DFT results

Within harmonic transition-state theory on RPBE//rev-vdW-DF2, Al(CH₃)F₂* → AlF₂* + CH₃* on Mo(110) (remark: no saddle, as the path falls straight to the products) is found to have a log₁₀ of the forward rate constant k_f (s⁻¹) at 200 °C of 9.2, a log₁₀ of the forward rate constant k_f (s⁻¹) at 300 °C of 9.6, a log₁₀ of the forward rate constant k_f (s⁻¹) at 400 °C of 9.9, a log10 of the backward rate constant in site⁻¹ s⁻¹ at 300 °C and unit coverages of 8.6 and a log10 of the reactive sticking probability at 300 °C of 0.0.
Within harmonic transition-state theory on rev-vdW-DF2, the reaction Me-amd* + HCOOH* → HMe-amd* + HCOO* on Ru(0001) (HMe-amd: N,N'-dimethylacetamidine, Me-amd: N,N'-dimethylacetamidinate) (remark: this method missed its lab check on barriers) is found to have a log10 k_fwd (s⁻¹ per site, unit coverages) at 200 °C of 10.2, a log10 k_fwd (s⁻¹ per site, unit coverages) at 300 °C of 10.3, a log10 k_fwd (s⁻¹ per site, unit coverages) at 400 °C of 10.4 and a log10 of the backward rate constant in site⁻¹ s⁻¹ at 300 °C and unit coverages of 6.2.